DFT results

GFN1-xTB (tight binding) predicts that monoclinic Zr2Se5S in Pm, No. 6 has a V/N of 21 A^3/atom.